Calculated properties

compound, space group, system, method, remark, specific surface energy [J/m²]
Sn2HfGeO8, Immm, "(010) slab, 10.0 Å slab", SevenNet-0 (machine-learned potential), -, 0.84
Sn2CuPd, P-3m1, "(11-20) slab, 6.1 Å slab", DFT-PBEsol, -, 1.08
CuAg3Co2, P3m1, "(11-20) slab, 5.4 Å slab", DFT-r2SCAN, -, 1.20
Pt2ScSi2, P4/nmm, "(100) slab, 11.6 Å slab", DFT-HSE06, doubtful: it includes the strain energy of another functional's geometry, 1.63